{"formula": "W5Ge3Si7", "sg": "Fmm2", "case": "+1% uniaxial strain along [100]", "xc": "DFT-PBE", "N(E) within ~0.4 eV of EF [states/eV per atom]": 0.175, "strain energy [meV per atom]": 1.746, "σ_uniaxial (tensile > 0) [GPa]": 4.017}
{"formula": "hexagonal Zr3Si3N8", "sg": "#174", "case": "in the Ge3Si3N8 lattice", "xc": "DFT-PBEsol", "nearest-neighbor distance averaged over all atoms [Å]": 1.778, "mean Zr-site bond distance (CN = 4) [Å]": 2.025}
{"formula": "rhombohedral PbSnSeTe", "sg": "#160", "case": "-3.6% (0001) biaxial strain, out-of-plane dimension fixed", "xc": "DFT-PBEsol", "strain energy [meV per atom]": 29.25, "⟨σ∥⟩ (tension positive) [GPa]": -4.715}
{"formula": "tetragonal Mg2SSe", "sg": "#115", "case": "+1.6% uniaxial deformation along [001]", "xc": "SevenNet-l3i5 (machine-learned potential)", "cell volume per atom [Å³ per atom]": 25.1}
{"formula": "LaPtMnGe2", "sg": "P4/nmm", "xc": "DFT-PBE", "formation energy [eV per atom]": -0.60}
{"formula": "rhombohedral GeSb2Se2Te2", "sg": "#160", "xc": "rVV10", "remark": "doubtful: the gap is so narrow that the bands may be crossed or inverted", "computed smallest direct gap [eV]": 0.145}
{"formula": "orthorhombic Pb3SO6", "sg": "#63", "xc": "r2SCAN+rVV10", "computed smallest direct gap [eV]": 3.007}
{"formula": "rhombohedral K6TaNbSe8", "sg": "#146", "xc": "DFT-r2SCAN", "computed band gap [eV]": 2.18}
{"formula": "orthorhombic CoAgB2", "sg": "#38", "xc": "DFT-PBE", "N(E) within ~0.2 eV of EF [states/eV per atom]": 0.438, "mean Fermi velocity ⟨vF⟩ [10⁵ m/s]": 2.838}
{"formula": "CdGaAlSe4", "sg": "I-4", "case": "on the lattice of ZnGaAlSe4", "xc": "DFT-PBEsol", "remark": "without LO-TO splitting", "highest-frequency Γ mode without LO–TO splitting [1/cm]": 396}
{"formula": "Bi2Te3", "case": "sheet", "xc": "HSE06@PBE", "electron affinity χ [eV]": 4.15}
{"formula": "orthorhombic TiWO5", "sg": "#38", "case": "+1.5% uniaxial deformation along [001]", "xc": "DFT-r2SCAN", "N(E) within ~0.2 eV of EF [states/eV per atom]": 0.051, "strain energy [meV per atom]": 1.928, "σ_uniaxial (tensile > 0) [GPa]": 3.072}